First-principles data

BaAg2GeSe2Te2 (Fmm2) was studied in PET-OMAD-S (machine-learned potential), where its cell volume per atom equals 28.5 Å³/atom.
KTlC2O6 (R-3) was studied in mBEEF (remark: doubtful), where its me* equals 1.08 mₑ.
Si2CP4 (Aea2) (sheared by +3.6% between the [010] and [100] axes) was studied in hybrid DFT (HSE06), where its computed direct gap Eg,dir equals 1.240 eV, its E_strain equals 0.639 meV per atom and its τ equals 0.275 GPa.
Within DFT (PBEsol), PdRu7Ge4 (P-3m1) is found to have a total magnetic moment per atom of 0.10 μ_B/atom.
In5Ga2P6As (R3m) was studied in hybrid DFT (HSE06) (remark: doubtful: it includes the strain energy of another functional's geometry), where its formation enthalpy equals -0.35 eV/atom.
Within DFT (r2SCAN), In4Al2P5As (P3m1) (with the lattice vectors of In4Ga2P5As) is found to have a computed direct gap Eg,dir of 1.230 eV.
Zr2TaMoGe2 (Pmc21) was studied in DFT (r2SCAN), where its computed energy gap equals 0.00 eV.
Sr2ZnAg4Ga3 (P-4m2) (with the lattice vectors of Sr2MgAg4Ga3) was studied in DFT (PBEsol), where its density of electronic states g(E) within roughly 0.2 eV on either side of the Fermi level equals 0.528 states/eV per atom.
orthorhombic perovskite yttrium scandate (-1% axial strain in the [001] direction) was studied in DFT (PBEsol), where its onset energy of strong light absorption (abs. coeff. 10/μm) equals 4.864 eV, its reflectivity R(λ = 589 nm) equals 15.15 %, its index of refraction n for 589 nm light equals 2.275, its extinction coefficient at 589 nm equals 0.000, its index of refraction n for 193 nm light equals 2.570 and its extinction coefficient at 193 nm equals 1.250.
CuAuAl2Te4 (I-4) (under 2 GPa pressure) was studied in MVS, where its me* equals 0.40 mₑ.
Within DFT-LDA, AgCu8 (I4/mmm) (remark: doubtful: it includes the strain energy of another functional's geometry) is found to have a formation enthalpy of 0.07 eV/atom.
Within DFT (PBEsol), TiCo2RuSi5 (P3m1) is found to have a formation enthalpy of -0.51 eV/atom.